First-principles data

When CaMgPb in Pnma is calculated with r2SCAN with spin-orbit coupling, the signed inversion gap at the r2SCAN level (positive if normal, negative if inverted) is 0.63 eV.
We ran r2SCAN+U on monoclinic CuO2 in C2/c, no. 15 and found that its theoretical lowest direct bandgap is 1.07 eV.
When trigonal Sc2Cr3S12 in P321, no. 150 is calculated with DFT (r2SCAN) (remark: the magnetic order is undecided), the net spin moment is 0.5 μB per atom.
When ZnWO3 in Fddd is calculated with r2SCAN+U, the average volume per atom is 12 A^3/atom.
When triclinic BaCo2SnN2 in P1, no. 1 is calculated with DFT (r2SCAN) (remark: the magnetic order is undecided), the maximum local moment m_max is 1.67 μ_B, the magnetic polarization J is 0.00 T, the magnitude of the spin polarisation of the Fermi-level density of states is 0.00 % and the energy by which FM order is favored over the best competing order is 0.0 meV per magnetic atom.
When Bi2IrO5 in Immm is calculated with r2SCAN+rVV10, the maximum local moment m_max is 0.28 μ_B, the magnetic polarization J is 0.00 T, the magnitude of the spin polarisation of the Fermi-level density of states is 0.00 % and the energy by which FM order is favored over the best competing order is -11 meV per magnetic atom.
When triclinic PO in P-1, no. 2 is calculated with r2SCAN+rVV10, the net spin moment is 0.0 μB per atom.
When InTiO in P321 is calculated with DFT (r2SCAN), the theoretical VBM–CBM gap is 0.0 eV.
We ran DFT (r2SCAN) on the (210) surface of gamma-Ge3N4 in Fd-3m and found that its E_surf is 2.2 J m-2.
We ran DFT (r2SCAN) on orthorhombic Al2MoO6 in Pbcm, no. 57 and found that its average volume per atom is 15 A^3/atom.
When Cs2PbSn in C2/c is calculated with r2SCAN+rVV10, the net spin moment is 0.0 μB per atom.
When Al2AsP in I-42d is calculated with DFT (r2SCAN), the average volume per atom is 22 A^3/atom.
When triclinic Ca3RuO5 in P-1, no. 2 is calculated with DFT (r2SCAN) (remark: the magnetic order is undecided), the maximum local moment m_max is 1.10 μ_B, the magnetic polarization J is 0.20 T, the magnitude of the spin polarisation of the Fermi-level density of states is 100 % and the energy by which FM order is favored over the best competing order is 0.0 meV per magnetic atom.
When tetragonal AlCrO4F in P4_122, no. 91 is calculated with r2SCAN+rVV10, the average volume per atom is 12 A^3/atom.
When cubic PtCd in P2_13, no. 198 is calculated with r2SCAN+rVV10, the net spin moment is 0.0 μB per atom.
When MgZn3Te4 in I-42m is calculated with hybrid DFT (HSE06), the average volume per atom is 30 A^3/atom.
When Co2P in Fm-3m is calculated with DFT (r2SCAN), the net spin moment is 0.0 μB per atom.
We ran r2SCAN+rVV10 on hexagonal Sc3BSe6 in P-6m2, no. 187 and found that its net spin moment is 0.0 μB per atom.
We ran r2SCAN+U on LiBa4MnWTeO12 in Cm and found that its bulk modulus B0 is 108 GPa.
We ran DFT (r2SCAN) on monoclinic Sr3Ni8B8 in C2/m, no. 12 and found that its ΔHf is -0.3 eV/atom.
We ran r2SCAN+rVV10 on monoclinic BiRu2O5 in P2_1/c, no. 14 and found that its ΔHf is -1.2 eV/atom.
When the (111) surface of Cs2CuSbCl6 in Fm-3m is calculated with DFT (r2SCAN) (remark: perhaps lowered by a distortion), the E_surf is 0.2 J m-2.
When trigonal Sc3AlCrN5 in P3m1, no. 156 is calculated with DFT (r2SCAN), the maximum local moment m_max is 2.28 μ_B, the magnetic polarization J is 0.00 T and the energy by which FM order is favored over the best competing order is -154 meV per magnetic atom.
We ran DFT (r2SCAN) on Ba2CuCoN2 in P21/c and found that its ΔHf is -0.5 eV/atom.
We ran DFT (r2SCAN) on trigonal ScIn3O3 in P-3, no. 147 and found that its theoretical density is 6.25 g/cc and its energy relative to competing phases is 60 meV per atom.
We ran DFT (r2SCAN) on monoclinic MnGaB in P2/c, no. 13 and found that its theoretical density is 6.40 g/cc, its energy relative to competing phases is 44 meV per atom, its E_coh is 4.35 eV/atom and its DOS at the Fermi level is 0.27 per eV per atom.
We ran DFT (r2SCAN) on Co5NiPt2 in P4/mmm and found that its net spin moment is 1.4 μB per atom.
We ran isotropic Eliashberg theory in r2SCAN on CoPdAs in P-62m and found that its superconducting critical temperature Tc (isotropic Migdal–Eliashberg, r2SCAN) is 0.0 K.
When monoclinic Hg2ZnO2 in C2, no. 5 is calculated with DFT (r2SCAN), the average volume per atom is 17 A^3/atom.
When orthorhombic FeBr2 in Pnnm, no. 58 is calculated with r2SCAN+U+rVV10, the theoretical lowest direct bandgap is 3.03 eV.
We ran DFT (r2SCAN) on orthorhombic Fe2Ga2Ge3 in Pnma, no. 62 and found that its theoretical density is 7.14 g/cc, its energy relative to competing phases is 91 meV per atom, its E_coh is 3.78 eV/atom and its DOS at the Fermi level is 0.28 per eV per atom.
We ran DFT (r2SCAN) on tetragonal Nb2MnAl5 in P-4m2, no. 115 and found that its modulus of rigidity is 96 GPa and its Young modulus is 230 GPa.